Calculated properties

C5HfTa3W [Imm2] was studied in PBEsol (remark: doubtful: the cell and its end members may not have kept one structure), where its mixing energy relative to Ta4WC5 and Hf4WC5 in the Immm structure equals -8.874 meV/atom.